CeYCu2Zn2P4 in Pm, 1 + 1 superlattice by LDA (remark: doubtful: it includes the strain energy of another functional's geometry) -> formation energy from the elements -0.75 eV per atom
TaWS4 in P-6m2, #187 by LDA (remark: doubtful: it includes the strain energy of another functional's geometry) -> formation energy from the elements -1.11 eV per atom
HfSnH4 in R-3m by r²SCAN+SOC (remark: doubtful: it includes the strain energy of another functional's geometry) -> formation energy from the elements 0.06 eV per atom
vacancy-ordered double perovskite Cs2SnCl6 in Fm-3m, #225 by PBE -> formation energy from the elements -1.69 eV per atom
Sn2Ge2SeSTe2 in Pm, #6, 2:2 superlattice by LDA (remark: doubtful: it includes the strain energy of another functional's geometry) -> formation energy from the elements -0.19 eV per atom
Mg3In3SiGe in Pm, #6, 1:1 superlattice by PBE -> formation energy from the elements 0.03 eV per atom
CuCoNiGe2 in Pm, #6, 2:2 superlattice by LDA (remark: doubtful: it includes the strain energy of another functional's geometry) -> formation energy from the elements -0.23 eV per atom
BaSrCa2N2Cl2 in R3m, #160, 1:1 superlattice by PBE -> formation energy from the elements -1.45 eV per atom
hexagonal LaBr3 in P6_3/m, #176 by MACE-MPA-0 (machine-learned potential) -> formation energy from the elements -2.21 eV per atom [experimental value: formation enthalpy -907.2 kJ/mol]
LiBiTiSnO6 in R3, #146, 1:1 superlattice by LDA (remark: doubtful: it includes the strain energy of another functional's geometry) -> formation energy from the elements -2.30 eV per atom
ordered SnS0.5Se1.5 in P3m1, #156 by SevenNet-l3i5+D3(BJ) (machine-learned potential) -> formation energy from the elements -0.41 eV per atom
Zr2TaNbN4 in Cm, #8, 1:1 superlattice by r2SCAN -> formation energy from the elements -1.60 eV per atom
Bi2O2S in I4/mmm, #139 by PBE -> formation energy from the elements -0.95 eV per atom
TiTaSi4 in F222, #22 by r2SCAN -> formation energy from the elements -0.50 eV per atom
Fe2CoNi2 in Cm, #8 by r2SCAN (remark: doubtful: it includes the strain energy of another functional's geometry) -> formation energy from the elements -0.03 eV per atom
Na2BiSbS3Te in Cm, 3 + 3 superlattice by PBE -> formation energy from the elements -0.63 eV per atom